DFT results

DFT (PBEsol) run on Ti2CSi (Pmm2), neutral point defect V_{Ti} (12-fold site), +0.8% biaxial epitaxial strain on (001) (ordered-phase indexing), 32-atom simulation cell, elemental phases as reference finished: energy of formation = 2.61 eV
rev-vdW-DF2 run on SnPbS2, (110) film, about 12 Å thick ({100} on the underlying cubic axes), with Hg for the outermost Pb finished: work function φ = 5.10 eV
DFT (PBE) run on molybdenum monocarbide, film with its surfaces parallel to the (10-10) planes, ≈8-Å-thick layer finished: work function φ = 4.54 eV
DFT (PBE) run on GeSi2O6 (C2), point defect N_{O} (site 1 of 3), 16.7% N-doped finished: net spin magnetic moment per cell = 1 μ_B, maximum local spin moment = 0.546 μ_B
DFT (PBE) run on TaNb2 (Fmmm) finished: formation energy per atom = 0.00 eV per atom
DFT-LDA run on Pt2Mo-type VNi2 (Immm), (110) face, 10.2 Å thick layer finished: work function φ = 4.93 eV
rSCAN run on GeSi2C2Sn (I-4m2), point defect Ga_{Ge}, 1 in every 5 substituted finished: near-Fermi-level density of states (DOS, window half-width ≈ 0.4 eV) = 0.184 states/eV per atom
EAM (force field) run on FeCo3Pd2 (P3m1) finished: Hill-averaged shear modulus GH = 54.84 GPa, VRH-averaged elastic modulus E = 148.8 GPa, C11 = 251.9 GPa, C12 = 155.0 GPa, C13 = 114.7 GPa, C33 = 279.8 GPa